DFT results

Calculations on AgHg2GaSeS3 in Cm with DFT-PBEsol yield a shear sound speed (polycrystalline) of 1.639 km/s and a Debye temperature from elastic constants of 191.0 K.

Calculations on Ba2Sn3O8 in C2/m with DFT-PBEsol yield a shear sound speed (polycrystalline) of 2.439 km/s and a Debye temperature from elastic constants of 323.2 K.

Calculations on Y2Se3 in C2/m with DFT (LDA) yield a shear sound speed (polycrystalline) of 2.450 km/s and a Debye temperature from elastic constants of 270.2 K.

Calculations on InGaB2N4 in Amm2 with DFT-PBEsol yield a shear sound speed (polycrystalline) of 4.539 km/s and a Debye temperature from elastic constants of 718.5 K.

Calculations on Cd3HgSSeTe2 in Amm2 with PET-OMAD-S (machine-learned potential) yield a shear sound speed (polycrystalline) of 1.473 km/s and a Debye temperature from elastic constants of 158.5 K.

With DFT-PBEsol, we obtain for YGaN2 in P2/m a shear sound speed (polycrystalline) of 3.455 km/s and a Debye temperature from elastic constants of 502.0 K.

With SevenNet-0 (machine-learned potential), we obtain for BaSrSi8O18 in P312 a shear sound speed (polycrystalline) of 4.332 km/s and a Debye temperature from elastic constants of 619.2 K.

With MACE-MPA-0 (machine-learned potential), we obtain for Cs3KPb4O6 in R3 a shear sound speed (polycrystalline) of 1.270 km/s and a Debye temperature from elastic constants of 140.1 K.

With DFT-PBEsol, we obtain for LuTaN2O in Ima2 a shear sound speed (polycrystalline) of 3.123 km/s and a Debye temperature from elastic constants of 453.7 K.

With DFT-PBEsol, we obtain for ordered CdAs0.75P1.25 in P2 a shear sound speed (polycrystalline) of 2.220 km/s and a Debye temperature from elastic constants of 260.0 K.

Calculations on Sc2AlGaW2O12 in P-3 with PET-OMat-S (machine-learned potential) yield a shear sound speed (polycrystalline) of 3.767 km/s and a Debye temperature from elastic constants of 561.2 K.

Calculations on AgCuCdSnSe3S in P1 with DFT-PBEsol yield a shear sound speed (polycrystalline) of 1.781 km/s and a Debye temperature from elastic constants of 205.3 K.

With MACE-MPA-0 (machine-learned potential), we obtain for Cd2HgZnSeS3 in Pmm2 a shear sound speed (polycrystalline) of 1.770 km/s and a Debye temperature from elastic constants of 200.6 K.

Calculations on La4Ga4O4Se3S5 in Pm with DFT-PBEsol yield a shear sound speed (polycrystalline) of 2.571 km/s and a Debye temperature from elastic constants of 322.3 K.

Calculations on Co3RhAs4 in Pm with PET-OMat-S (machine-learned potential) yield a shear sound speed (polycrystalline) of 2.863 km/s and a Debye temperature from elastic constants of 394.1 K.

With DFT-PBEsol, we obtain for YSc2GaN4 in Pmmm a shear sound speed (polycrystalline) of 4.610 km/s and a Debye temperature from elastic constants of 673.9 K.

Calculations on Cu2HgSiS4 in Pc with DFT-PBEsol yield a shear sound speed (polycrystalline) of 2.364 km/s and a Debye temperature from elastic constants of 297.1 K.

With PET-MAD-S 1.6 (machine-learned potential), we obtain for FrCsIn2S4 in C2 a shear sound speed (polycrystalline) of 1.319 km/s and a Debye temperature from elastic constants of 133.3 K.

Calculations on Sr2Ag2AsPO8 in Amm2 with Hartree-Fock yield a shear sound speed (polycrystalline) of 2.586 km/s and a Debye temperature from elastic constants of 345.5 K.

With DFT-PBEsol, we obtain for RbLiH2I4 in I222 a shear sound speed (polycrystalline) of 1.114 km/s and a Debye temperature from elastic constants of 115.3 K.

Calculations on HfGeO4 in Pmmm with DFT-PBEsol yield a shear sound speed (polycrystalline) of 3.649 km/s and a Debye temperature from elastic constants of 543.1 K.

Calculations on InAl2P2Sb in I-4m2 with DFT-PBEsol yield a shear sound speed (polycrystalline) of 2.973 km/s and a Debye temperature from elastic constants of 338.1 K.

Calculations on In2GaAlSb4 in P-4m2 with DFT-r2SCAN yield a shear sound speed (polycrystalline) of 2.271 km/s and a Debye temperature from elastic constants of 236.7 K.

With MACE-MPA-0 (machine-learned potential), we obtain for ordered PdAl0.25Ga0.75 in Im-3m a shear sound speed (polycrystalline) of 1.381 km/s and a Debye temperature from elastic constants of 190.7 K.